Computed values

Task: estimate the r2SCAN result for orthorhombic Mg₂Rh intermetallic in #63.
Answer: unit-cell edge length a 3.206 Å, lattice constant b 13.60 Å and lattice constant c 4.484 Å